* H2InCl5 (P1, #1): r2SCAN+D3(BJ) theoretical band gap 3.83 eV
* (1 0 0)-oriented Y2Au2Bi surface (P4/mbm, #127), 7.9 Å film: PBEsol theoretical band gap 0.00 eV
* CoAg4Al3 (Pmm2, #25), point defect Fe_Co, 1 in 4: r2SCAN DOS within ~0.4 eV of EF 0.395 states/eV per atom, DOS spin polarization near EF -2.53 %, net spin magnetic moment per cell 2.57 μ_B, max. atomic spin moment ms 2.951 μ_B
* U4Re7Si6 (Im-3m, #229), point defect Al_Si, 1 in 12: r2SCAN DOS within ~0.4 eV of EF 0.809 states/eV per atom
* (10-10)-oriented La3AgAl3Ge2 surface (P-62m, #189), 12.6 Å film: r2SCAN theoretical band gap 0.00 eV
* Ti2Pt2S5O3 (Cm): HSEsol theoretical band gap 0.00 eV
* (0 1 0)-oriented MnP-type WP surface (Pnma, #62), 9.7 Å film: r2SCAN work function Φ 4.51 eV
* WPt9In2 (P4/mmm, #123): r2SCAN DOS within ~0.4 eV of EF 0.486 states/eV per atom
* dreyerite (BiVO4), point defect Li_V, 12.5% Li: r2SCANh theoretical largest eigenvalue gap in the neighborhood of the Fermi level 1.119 eV, theoretical energy of the lowest unoccupied state relative to the highest occupied state 0.916 eV, net spin magnetic moment per cell 2 μ_B, max. atomic spin moment ms 0.373 μ_B
* InNiF6 (R-3, #148): HSE06 max. atomic spin moment ms 0.914 μ_B
* CaNiN (P4_2/mmc, #131), point defect P_N, 1 in 8: mBEEF (remark: doubtful: it includes the strain energy of another functional's geometry) energy of substitution 1.34 eV
* Ga2Al4As3Sb3 (Pm, #6), point defect V_As× (site 2 of 3), 24-atom cell, from the pure elements: HSE06 (remark: doubtful: it includes the strain energy of another functional's geometry) defect formation energy 3.92 eV